Q: What does HSE give for HfMoSb4 in Cm (remark: doubtful: it includes the strain energy of another functional's geometry)?
A: The formation energy is -0.29 eV/atom.

Task: estimate the AM05 result for a vanadium-on-Nb substitution in L12 NbRu₃ in Pm-3m (1 in 8) (remark: doubtful: it includes the strain energy of another functional's geometry).
Answer: substitution energy 0.15 eV

Task: estimate the HSE result for monoclinic Sr₂AuBiO₆ in C2/m.
Answer: computed widest gap near the Fermi level 3.076 eV and computed gap between filled and empty levels 3.076 eV

Task: estimate the GAM result for the neutral Au vacancy (next to 6 Au and 8 Rb) in tetragonal FrRb₂Au₃ in P4/mmm (24-atom cell, from the pure elements).
Answer: formation energy 0.59 eV

Task: estimate the r²SCAN result for Y2PtAg in P4/mmm.
Answer: lattice constant a 3.549 Å and lattice constant c 7.127 Å

Q: What does GGA-PBEsol give for tetragonal Y₂IrIn in P4/mmm?
A: The mean Fermi velocity is 4.862 10⁵ m/s, the shear modulus (Hill average) is 27.84 GPa, the Young's modulus (Hill average) is 75.27 GPa, the elastic constant C11 is 117.6 GPa, the elastic constant C12 is 69.93 GPa and the elastic constant C13 is 78.69 GPa.

Q: What does HSE give for the (001) face of orthorhombic V₂TiO₅ in Cmcm (4.9 Å film)?
A: The magnetic moment is 0.50 μB/atom.

Q: What does LDA give for the neutral Mo vacancy in hexagonal ZrWMo₂S₈ in P-6m2 (36-atom cell)?
A: The density of states within about 0.4 eV of the Fermi level is 0.189 states/eV per atom.

Task: estimate the GGA-PBEsol result for LiSr4TaNb2O12 in I4/mmm (remark: doubtful).
Answer: hole mass (harmonic mean over directions) 1.257 m_e

Task: estimate the r²SCAN result for a Se-on-O substitution in monoclinic CaWO₄ in C2/c (1 in 16).
Answer: lattice constant a 7.696 Å, lattice constant b 11.69 Å, lattice constant c 5.413 Å, mean distance from the doped site to its nearest neighbour 2.326 Å and change in volume per atom 8.027 %

Task: estimate the GGA-PBEsol result for tetragonal Ru₂CoAl₃ in P4/mmm (remark: without LO-TO splitting).
Answer: highest zone-center phonon 388 cm-1

Q: What does GGA-PBEsol give for the (11-20) face of trigonal MnFeCoNi in P3m1 (6.1 Å film) (remark: doubtful)?
A: The shortest distance between two atoms is 2.279 Å.